Computed values

Q: What does rev-vdW-DF2 give for SiH3SiH2_ads on molybdenum (110) (remark: this method missed its lab check)?
A: The energy of formation from SiH4(g) and H2(g) is -2.25 eV.

Q: What does optB88-vdW//rev-vdW-DF2 give for Ru(CH2CHCHCH)_ads on ruthenium (10-15) (remark: the same calculation in rev-vdW-DF2 missed its lab check)?
A: The formation energy E_f with respect to solid ruthenium and gaseous CH4 and H2 is 2.59 eV.

Task: estimate the HISS result for an interstitial O2 molecule in amorphous InGaZnO4 of low density (5.24 g/cm³) (at a site beside a void where it rests at charge 0 as a triplet O2 molecule, with O bonded to no metal, and O bonded to Zn at 2.40 Å, Fermi level at the conduction band minimum, against O2 gas) (remark: a learned potential made the glass; not checked against measurements, and a related check on crystals missed; without dispersion; one site in one model).
Answer: E_f (q = 0) 0.16 eV, E_f (q = -1) -0.87 eV and E_f (q = -2) -1.29 eV